Simulation summary

When the (11-20) surface plane of ordered Sn$_{0.25}$Si$_{0.25}$Ge$_{0.5}$ in P3m1 (6.1 Å film with H-terminated surfaces) is calculated with optB88-vdW (remark: doubtful: it includes the strain energy of another functional's geometry), the E$_{surf}$ with the bulk solid and H$_2$ molecules as reference states is 0.300 J/m2. When the (110) surface plane of B1 sodium chloride (4.0 Å slab) is calculated with MS2 (remark: doubtful: it includes the strain energy of another functional's geometry), the γ$_{surf}$ is 0.31 J/m2. When NaCl (Fm-3m) is measured, the surface energy is 0.3 J/m² (experimental).